DFT results

RuGe₂ (No. 64), +2% biaxial (001) strain at constant perpendicular cell length; r2SCAN; calculated electronic band gap: 0.00 eV
CuAl₂Se₄ (No. 227); HSE06; calculated electronic band gap: 0.00 eV
half-Heusler HfPdSn; PET-MAD-S 1.6 (machine-learned potential); G_VRH: 61.27 GPa; Young's modulus (Voigt–Reuss–Hill average): 157.8 GPa; single-crystal elastic constant C11: 188.3 GPa; single-crystal elastic constant C12: 91.33 GPa; single-crystal elastic constant C44: 71.67 GPa; Poisson's ratio (Hill): 0.287
LaFe₄Sb₁₂ (No. 204), under biaxial strain of +0.75% in the (111) plane; PBEsol; unit cell dimension a: 9.088 Å; crystallographic density D_x: 8.069 g/cm3; mean nearest-neighbour (NN) spacing: 2.573 Å; shortest Fe–X distance (X in the first shell): 2.521 Å; longest Fe–X distance (X = first-shell neighbor): 2.529 Å; strain perpendicular to the (111) plane: -0.583 % [expt.: unstrained LaFe4Sb12 (filled skutterudite, Im-3): a = 9.139 Å]